Al<sub>2</sub>Ni<sub>4</sub>ScTi (P4/mmm) / r2SCAN / lattice constant a 4.182 Å / lattice constant c 5.959 Å / density 6.079 g/cm³ / mean distance to the nearest neighbour 2.541 Å
β-cristobalite SiO2 (I-42d) / HSE06 / lattice constant a 5.026 Å / lattice constant c 7.329 Å / density 2.155 g/cm³ / mean distance to the nearest neighbour 1.609 Å / shortest distance from O to its first shell of neighbours 1.609 Å / longest distance from O to its first shell of neighbours 1.609 Å; vs observed: a = 5.07, c = 7.17 Å (β-cristobalite); SiO2 (hexagonal): density = 2650 kg/m³ (298 K)
Au<sub>2</sub>Pd<sub>3</sub>Ti (Cmmm) / r2SCAN / lattice constant a 4.023 Å / lattice constant b 12.13 Å / lattice constant c 3.860 Å / density 13.42 g/cm³ / mean distance to the nearest neighbour 2.743 Å
BaMg (Pm-3m) / r2SCAN / lattice constant a 4.371 Å / density 3.213 g/cm³ / mean distance to the nearest neighbour 3.786 Å
MoSe<sub>3</sub>TeZr (P3m1), at 1 GPa / r2SCAN+rVV10 / lattice constant a 3.496 Å / lattice constant c 13.26 Å / density 6.527 g/cm³ / mean distance to the nearest neighbour 2.643 Å / shortest distance from Mo to its first shell of neighbours 2.572 Å / longest distance from Mo to its first shell of neighbours 2.574 Å
Ba<sub>4</sub>BrHN<sub>2</sub> (R-3m), +0.75% biaxial strain in the (0001) plane / r2SCAN / lattice constant a 4.107 Å / lattice constant c 44.21 Å / density 5.078 g/cm³ / mean distance to the nearest neighbour 2.904 Å / shortest distance from Br to its first shell of neighbours 3.451 Å / longest distance from Br to its first shell of neighbours 3.451 Å
Pt<sub>3</sub>V<sub>2</sub>Zn (P4/mmm) / r2SCAN / lattice constant a 2.728 Å / lattice constant c 11.34 Å / density 14.81 g/cm³ / mean distance to the nearest neighbour 2.683 Å
CuHfIr (Cmcm), -0.8% biaxial strain in the (010) plane / r2SCAN / lattice constant a 4.160 Å / lattice constant b 9.172 Å / lattice constant c 5.018 Å / density 15.06 g/cm³ / mean distance to the nearest neighbour 2.602 Å / shortest distance from Ir to its first shell of neighbours 2.594 Å